First-principles data

Q: What does rev-vdW-DF2 give for the reaction Ir(MeCp)(cod)* → Ir(cyclo[C(CH2)CHCHCHCH])(cod)* + H* on Ir(111) precovered with 5.0 O per nm² (1.61 nm² cell, cod: 1,5-cyclooctadiene) (remark: this method missed its lab check on clean surfaces' barriers)?
A: The E_a from the adsorbed reactant is 0.71 eV and the E_TS(covered) − E_TS(clean), both relative to the gas phase is -0.10 eV.

Task: estimate the r²SCAN+rVV10//rev-vdW-DF2 result for the surface reaction HCOOH_ads → HCOO_ads + H_ads on Ru(0001) with 5.9 × 10¹⁴ cm⁻² of preadsorbed CO (1.02 nm² surface supercell) (remark: the same calculation in rev-vdW-DF2 missed its lab check on clean surfaces' barriers).
Answer: E_a from the adsorbed reactant 0.45 eV, reverse barrier height, E_b,rev, from products at infinite separation on the surface 1.47 eV and E_TS(covered) − E_TS(clean), both relative to the gas phase -0.05 eV